| crystal | space group | system | functional | V/N [Å3/atom] |
|---|---|---|---|---|
| SbSeO | I4/mmm | - | r²SCAN | 19.2 |
| Cd3HgTe4 | Pmm2 | - | HSE06 | 35.3 |
| VCu2 | Cmcm | - | GGA-PBEsol | 11.9 |
| TaPtCu | P-6m2 | - | LDA | 14.2 |
| ZrGe2N4 | R3m | - | GGA-PBEsol | 11.3 |
| tristrontium aluminate (Sr3Al2O6) | I4/mmm | - | GGA-PBEsol | 12.8 |
| RhPtAl2 | Pmmm | - | GGA-PBEsol | 13.7 |
| PbCdSn2Sb4 | I-4 | - | r2SCAN+rVV10 | 37.3 |
| Pb3CdSnS5 | R3m | - | r2SCAN-L | 25.0 |
| La4PdPtSi6 | C2 | - | GGA-PBEsol | 21.1 |
| AgPt | P4/mmm | 3/3 superlattice | MS-B86bl | 15.9 |
| TiSiC2 | P-4m2 | ε_[100] = +1.6%, uniaxial | SCAN | 11.8 |
| GaAlP2 | P-4m2 | ε_[100] = -1.5%, uniaxial | GFN1-xTB (tight binding) | 21.8 |
| K2NaLiSSe | Pmm2 | - | LDA | 23.5 |
| Mg2Sc3TiC2Sn2 | Fmmm | - | GGA-PBEsol | 17.0 |
| In2AlGaTe4 | P1 | - | BEEF-vdW | 34.7 |